Q: What does rev-vdW-DF2 give for Ga in place of one Si atom 2.5 Å below the Si-terminated tetragonal MoSi2(112) surface (remark: this method missed its lab check on pure metals)?
A: The energy change on replacing one silicon atom with gallium drawn from gaseous GaH3 less 3/2 H2, the removed atom going to solid silicon is -0.82 eV and the E_seg (vs. equivalent site 4.4 Å deep, negative when this site is preferred) is 0.06 eV.